| Compound | Symmetry | System | Theory | Result |
|---|---|---|---|---|
| SrLaTaO4F2 | P-1 | - | DFT-r2SCAN | density ρ 6.42 g/cm3; energy above the lowest-energy combination of other phases 40 meV per atom; cohesive energy 6.70 eV per atom |
| LuNiSn intermetallic | Pnma | (101) surface plane | DFT-r2SCAN | r2SCAN-calculated energy of nondissociative adsorption of NH3 -1.23 eV |
| NiAuGa intermetallic | P4mm | (103) surface plane, spin-restricted | r2SCAN+rVV10 | γ_surf 1.37 J m⁻² |
| Li6MgHf2Zr2N8 | R-3m | - | DFT-r2SCAN | ΔHf -1.40 eV per atom |